First-principles data

We ran DFT (r2SCAN) on LiTa3O8 in C2/c and found that its formation energy is -3.04 eV/atom.
When the triclinic NiSe2 (100) surface in P-1 (spin polarization neglected) is calculated with r2SCAN+rVV10, the surface energy is 0.47 J/m2.
When tetragonal La2ScMgSb2 in P-4m2 is calculated with r2SCAN+rVV10, the net magnetic moment is 0.03 μB/atom.
When trigonal Co2Ni3Ga4 in P-31m is calculated with DFT (r2SCAN), the formation energy is -0.27 eV/atom.
We ran PBE0 on cubic HfTe3O8 in Ia-3 and found that its net magnetic moment is 0.00 μB/atom.
We ran r2SCAN+rVV10 on tetragonal Zn2GeS4 in I-42m and found that its volume is 20.8 Å³/atom.
We ran r2SCAN on C solute in (001)-oriented Si (+1.2% strain) in contact with Bi at Δμ = −0.2 eV and found that its surface energy is 0.665 J/m², its clearing potential is -1.03 eV and its distance to a phase boundary is 0.64 eV.
When hexagonal ZrTa4B10 in P-6m2 is calculated with DFT (r2SCAN), the volume is 9.8 Å³/atom.